Computed values

r²SCAN+rVV10 predicts that an isolated slab with 8 metal-atom layers built from bulk ferroelectric Pca21 Hf0.5Zr0.5O2 in the (101) orientation (P along c, Hf and Zr ordered on alternate planes, Cl substituted for 1 O per 37 Å² on each face, 2 Cl per O removed) (remark: not checked against measurements; it may have no barrier to the lower form; only metastable; the k-mesh can miss a band edge) has an ionisation energy (polarization's positive face) of 6.57 eV, an ionisation energy (polarization's negative face) of 8.36 eV, an electron affinity (polarization's positive face) of 3.77 eV, an electron affinity (polarization's negative face) of 5.56 eV and a calculated band gap (counting any surface states) of 2.80 eV.

r²SCAN+rVV10 predicts that a free-standing Hf0.5Zr0.5O2 slab (parent phase: monoclinic P21/c, orientation: (001), cation layers: 6) (Hf and Zr alternating by plane, 2×1 in-plane cell, bare surfaces, substitutional Ga on Hf (2) and O vacancies (1) per 53 Å² cell, dopants in the subsurface cation layer at the face with the lower undoped vacuum level) (remark: not checked against measurements; includes a lasting rearrangement of the host; the k-mesh can miss a band edge) has an ionisation energy (face with the higher vacuum level before doping) of 7.96 eV, an ionisation energy (face with the lower vacuum level before doping) of 8.05 eV, an electron affinity (face with the higher vacuum level before doping) of 4.02 eV, an electron affinity (face with the lower vacuum level before doping) of 4.10 eV and a calculated band gap (counting any surface states) of 3.94 eV.

r²SCAN+rVV10 gives a free-standing ZrO2 slab (parent phase: monoclinic P21/c, orientation: (-111), cation layers: 6) (2 H2O adsorbed per face, 2 La for Zr and 1 O vacancy per 44 Å² cell, dopants in the second cation layer) (remark: not checked against measurements; sensitive to the arrangement of H; the k-mesh can miss a band edge) an ionisation energy (face near the dopants) of 6.14 eV, an ionisation energy (far face) of 6.55 eV, an electron affinity (face near the dopants) of 2.00 eV, an electron affinity (far face) of 2.41 eV and a calculated band gap (counting any surface states) of 4.14 eV.

one-shot HSE06 on r²SCAN+rVV10 orbitals and geometries gives a free-standing (001) film of 6 cation layers cut from antipolar orthorhombic (Pbca) Hf0.5Zr0.5O2 (indexed on a 10.0 × 5.2 × 5.1 Å cell, Hf and Zr in alternate planes, bare, doped with 1 La for Hf and 1 interstitial H per 53 Å² cell, dopants in the second cation layer) (remark: not checked against measurements; the k-mesh can miss a band edge) an ionisation energy (face near the dopants) of 7.80 eV, an ionisation energy (far face) of 7.85 eV, an electron affinity (face near the dopants) of 2.67 eV, an electron affinity (far face) of 2.72 eV and a calculated band gap (counting any surface states) of 5.13 eV.

r²SCAN+rVV10 predicts that a free-standing Hf0.5Zr0.5O2 slab (parent phase: monoclinic P21/c, orientation: (001), cation layers: 6) (Hf and Zr alternating by plane, 2×1 in-plane cell, bare surfaces, substitutional Lu on Hf (2) and O vacancies (1) per 53 Å² cell, dopants in the subsurface cation layer at the face with the lower undoped vacuum level) (remark: not checked against measurements; the k-mesh can miss a band edge; 4f levels left out) has an ionisation energy (face with the higher vacuum level before doping) of 8.13 eV, an ionisation energy (face with the lower vacuum level before doping) of 8.27 eV, an electron affinity (face with the higher vacuum level before doping) of 4.17 eV, an electron affinity (face with the lower vacuum level before doping) of 4.30 eV and a calculated band gap (counting any surface states) of 3.97 eV.

one-shot HSE06 on r²SCAN+rVV10 orbitals and geometries predicts that a free-standing (001) film of 6 cation layers cut from monoclinic (P21/c) HfO2 (2×1 cell, bare, doped with 1 Al for Hf and 1 F for O per 53 Å² cell, dopants in the middle layers) (remark: not checked against measurements; the k-mesh can miss a band edge) has an ionisation energy (mean of both faces) of 8.18 eV, an electron affinity (mean of both faces) of 2.79 eV and a calculated band gap (counting any surface states) of 5.39 eV.

one-shot HSE06 on r²SCAN+rVV10 orbitals and geometries gives a free-standing (-111) film of 6 cation layers cut from monoclinic (P21/c) ZrO2 (bare, doped with 2 Dy for Zr and 1 O vacancy per 44 Å² cell, dopants in the middle layers) (remark: not checked against measurements; the k-mesh can miss a band edge; 4f levels left out) an ionisation energy (face with the higher vacuum level) of 7.61 eV, an ionisation energy (face with the lower vacuum level) of 7.22 eV, an electron affinity (face with the higher vacuum level) of 2.89 eV, an electron affinity (face with the lower vacuum level) of 2.50 eV and a calculated band gap (counting any surface states) of 4.72 eV.

one-shot HSE06 on r²SCAN+rVV10 orbitals and geometries gives an isolated TiO2(101) slab of 6 cation layers cleaved from bulk anatase (I41/amd) (2×1 cell, bare, doped with 1 N for O and 1 F for O per 39 Å² cell, dopants in the second cation layer) (remark: not checked against measurements; the k-mesh can miss a band edge) an ionisation energy (face near the dopants) of 7.59 eV and an ionisation energy (far face) of 7.78 eV.

r²SCAN+rVV10 gives a free-standing (001) film of 6 cation layers cut from monoclinic (P21/c) ZrO2 (2×1 cell, bare, doped with 2 N for O and 1 O vacancy per 54 Å² cell, dopants in the outermost cation layer) (remark: not checked against measurements; the k-mesh can miss a band edge) an ionisation energy (face near the dopants) of 6.80 eV, an ionisation energy (far face) of 7.52 eV, an electron affinity (face near the dopants) of 3.15 eV, an electron affinity (far face) of 3.87 eV and a calculated band gap (counting any surface states) of 3.65 eV.

HSE06 on r²SCAN+rVV10 geometries predicts that an isolated slab with 2 metal-atom layers built from bulk ferroelectric Pca21 HfO2 in the (001) orientation (polar axis ∥ c, double-sided H2O adsorption at 2 per 26 Å² per face) (remark: not checked against measurements; it may have no barrier to the lower form; sensitive to the arrangement of H; only metastable; the k-mesh can miss a band edge) has an ionisation energy (polarization's positive face) of 6.06 eV, an ionisation energy (polarization's negative face) of 6.49 eV, an electron affinity (polarization's positive face) of 0.72 eV, an electron affinity (polarization's negative face) of 1.15 eV and a calculated band gap (counting any surface states) of 5.34 eV.

one-shot HSE06 on r²SCAN+rVV10 orbitals and geometries predicts that an isolated slab with 6 metal-atom layers built from bulk ferroelectric Pca21 ZrO2 in the (100) orientation (polar axis along c, 1×2 supercell, clean surfaces, 2 Ga substituting for Zr in the second cation layer, 1 O vacancy, both per 51 Å² supercell) (remark: not checked against measurements; includes the doped film's leaving its phase; the k-mesh can miss a band edge) has an ionisation energy (face near the dopants) of 8.25 eV, an ionisation energy (far face) of 8.26 eV, an electron affinity (face near the dopants) of 3.07 eV, an electron affinity (far face) of 3.08 eV and a calculated band gap (counting any surface states) of 5.18 eV.

one-shot HSE06 on r²SCAN+rVV10 orbitals and geometries predicts that a free-standing (010) film of 6 cation layers cut from polar orthorhombic (Pca21) Hf0.5Zr0.5O2 (polar axis c, Hf and Zr in alternate planes, 2×1 cell, bare, doped with 1 Si for Hf per 53 Å² cell, dopants in the middle layers) (remark: not checked against measurements; the k-mesh can miss a band edge) has an ionisation energy (face with the higher vacuum level) of 8.92 eV, an ionisation energy (face with the lower vacuum level) of 8.74 eV, an electron affinity (face with the higher vacuum level) of 3.82 eV, an electron affinity (face with the lower vacuum level) of 3.64 eV and a calculated band gap (counting any surface states) of 5.10 eV.

r²SCAN+rVV10 predicts that the 4-cation-layer free-standing (110) slab of α-PbO2-structured GeO2 (Pbcn) (top and bottom surfaces each with 3 H2O added per 33 Å², Miller indices of the 4.3 × 5.3 × 4.8 Å cell) (remark: not checked against measurements; some molecules are loosely bound and turn easily; sensitive to the arrangement of H; the k-mesh can miss a band edge) has an ionisation energy (mean of both faces) of 8.00 eV, an electron affinity (mean of both faces) of 4.64 eV and a calculated band gap (counting any surface states) of 3.36 eV.

one-shot HSE06 on r²SCAN+rVV10 orbitals and geometries gives an isolated slab with 6 metal-atom layers built from bulk ferroelectric Pca21 ZrO2 in the (100) orientation (polar c axis, 1×2 surface cell (51 Å²), unpassivated, 2 Sm_Zr + 1 V_O per cell, Sm in the surface cation layer) (remark: not checked against measurements; the doped film is only metastable; the k-mesh can miss a band edge; 4f levels left out) an ionisation energy (face near the dopants) of 6.94 eV, an ionisation energy (far face) of 8.35 eV, an electron affinity (face near the dopants) of 1.99 eV, an electron affinity (far face) of 3.40 eV and a calculated band gap (counting any surface states) of 4.95 eV.

one-shot HSE06 on r²SCAN+rVV10 orbitals and geometries gives an isolated slab with 6 metal-atom layers built from bulk ferroelectric Pca21 Hf0.5Zr0.5O2 in the (100) orientation (polar axis c, Hf and Zr in alternate planes, 1×2 cell, bare, doped with 1 Y for Hf and 1 interstitial H per 51 Å² cell, dopants in the middle layers) (remark: not checked against measurements; the doped film is only metastable; the k-mesh can miss a band edge) an ionisation energy (face with the higher vacuum level before doping) of 8.28 eV, an ionisation energy (face with the lower vacuum level before doping) of 8.42 eV, an electron affinity (face with the higher vacuum level before doping) of 2.89 eV, an electron affinity (face with the lower vacuum level before doping) of 3.03 eV and a calculated band gap (counting any surface states) of 5.39 eV.

r²SCAN+rVV10 predicts that a vacuum-separated ZrO2 (101) slab containing 6 cation planes and constructed from the tetragonal structure (space group P42/nmc) (indexed on a 3.6 × 3.6 × 5.2 Å cell, with 2 H2O taken up on each face, doped with 1 Ge for Zr per 45 Å² cell, dopants in the outermost cation layer) (remark: not checked against measurements; sensitive to the arrangement of H; the k-mesh can miss a band edge) has an ionisation energy (face near the dopants) of 7.15 eV, an ionisation energy (far face) of 6.81 eV, an electron affinity (face near the dopants) of 2.60 eV, an electron affinity (far face) of 2.25 eV and a calculated band gap (counting any surface states) of 4.55 eV.